Calculated properties

[r2SCAN+rVV10] Ni3Se4O2 (space group R3): bulk modulus B = 89 GPa
[DFT-HSE06] HgTe (space group P3221), +2.4% shear strain between [11-20] and [0001]: computed bandgap = 1.3 eV [lab value: unstrained HgTe (zincblende, F-43m): band gap 0.0 eV (298 K, zero-gap, direct)]
[DD-RSH-CAM] RbLiGeF₆ (space group No. 149): computed smallest direct gap = 14.05 eV
[DFT-HSE06] rhombohedral barium metatitanate, (112̄0) plane strained biaxially by -1.6%: computed smallest direct gap = 4.018 eV [lab value: unstrained BaTiO3 (tetragonal, P4mm): smallest direct gap 3.05 eV (single crystal, 298 K, from k^2 extrapolation, optical absorption edge)]
[HSE03] cubic titanium(IV) carbide, uniaxial ε_[001] = +1.5%, ε⊥ = 0: N(E) within ~0.2 eV of EF = 0.105 states/eV per atom, elastic strain energy = 3.604 meV/atom, stress along the uniaxial loading direction (positive for tension) = 7.593 GPa
[DFT-r2SCAN] HfTaN2 (space group P-3m1): heat of formation = -1.3 eV/atom
[PET-OMat-S (machine-learned potential)] PbGe₇ (space group No. 25) (remark: without LO-TO splitting): highest optical phonon frequency at Γ = 264 cm^-1
[PET-OMat-S+D3(BJ) (machine-learned potential)] Cd₃Mg₂S₄Te (space group No. 160): frequency of the lowest Γ-point optical mode (negative values denote imaginary frequencies) = 24.30 cm^-1
[DFT-PBEsol] H₂CdO₂ (space group No. 8), (001) plane strained biaxially by +1%: total (electronic + ionic) dielectric constant = 9
[DD-RSH-CAM] A-lanthanum sesquioxide: computed smallest direct gap = 6.485 eV [lab value: La2O3 (C-form, Ia-3): optical gap 5.6 eV (film, onset of strong absorption, UV absorption edge)]
[DFT-PBEsol] YCuZnAl (space group No. 160): ⟨ρλ⟩ (orientational average) = 12.34 10⁻¹⁶ Ω m², ρλ perpendicular to the c-axis = 11.18 10⁻¹⁶ Ω m², ρ0λ along c = 15.54 10⁻¹⁶ Ω m², Hill-averaged Poisson ratio = 0.299, speed of sound (longitudinal, polycrystalline) = 4.768 km s⁻¹, transverse wave speed cT in a polycrystalline solid = 2.553 km s⁻¹
[PET-MAD-S 1.6 (machine-learned potential)] Si₄C₃Ge (space group No. 25) (remark: without LO-TO splitting): highest optical phonon frequency at Γ = 783 cm^-1
[LDA+SOC] Ag₇Pt (space group No. 225), cell parameters taken from Rh₇Pt: N(E) within ~0.2 eV of EF = 0.233 states/eV per atom
[PET-OMat-S (machine-learned potential)] MgHgZnS₃ (space group No. 25): heat of formation = -0.8 eV/atom
[DFT (LDA)] HfAlC2 (space group P4/mmm): heat of formation = -0.1 eV/atom
[LAK] MgNbCuNi (space group No. 216): N(E) within ~0.2 eV of EF = 0.471 states/eV per atom, average Fermi velocity = 2.820 10⁵ m/s
[DFT-r2SCAN] K2NiF4-type Ca2SiO4 (space group I4/mmm), +1.6% uniaxial strain along [110] (remark: without LO-TO splitting): highest optical phonon frequency at Γ = 723 cm^-1
[EAM (force field)] MgAg₂Cu (space group No. 139), +2.4% biaxial (110) strain at constant perpendicular cell length: frequency of the lowest Γ-point optical mode (negative values denote imaginary frequencies) = 90.00 cm^-1
[rev-vdW-DF2] CsRbCd₂P₂ (space group No. 99) (remark: without LO-TO splitting): highest optical phonon frequency at Γ = 236 cm^-1
[r2SCAN+D3(BJ)] Sn₂S₃Te (space group No. 6): density = 4.976 g/cm^3, avg. NN distance rNN = 2.627 Å, lattice constant a = 6.240 Å, unit-cell parameter b = 3.791 Å, c lattice constant = 6.506 Å, conventional unit cell angle β = 90.24 °
[AM05] Hf₂C (space group No. 166): computed bandgap = 0.0 eV
[DFT-r2SCAN] LiNbO3-type magnesium metasilicate, at a pressure of 3 GPa: lattice constant a = 4.808 Å, c lattice constant = 12.37 Å, density = 4.039 g/cm^3, avg. NN distance rNN = 1.798 Å, d_min(Si–first shell) = 1.752 Å, d_max from Si to its first coordination shell = 1.849 Å [lab value: MgSiO3 (enstatite, Pbca) at ambient pressure: density 3.25 g/cm³ (natural gem material, typical value)]
[DFT-r2SCAN] MgZrCu (space group No. 129): density = 5.320 g/cm^3, avg. NN distance rNN = 2.770 Å, lattice constant a = 3.204 Å, c lattice constant = 10.89 Å, average Cu-site bond length (12 nearest neighbors) = 2.925 Å
[AM05] Mg2CdHg4S7 (space group R3m), +1.5% biaxial strain in the (0001) plane: elastic strain energy = 3.288 meV/atom, mean in-plane stress σ∥ (positive = tensile) = 1.405 GPa